DFT results

La5ZnGa4 (space group P4/mmm) by r2SCAN => imaginary dielectric function ε2 (interband only) at 3 eV 10, imaginary dielectric function ε2 (interband only) at 5 eV 6.8
rhombohedral PtAg6Au8 (space group R-3, No. 148) by r2SCAN => principal component of the electric field gradient at the silver site -4.59 ×10²¹ V/m², electric field gradient asymmetry η at the silver nucleus 0.45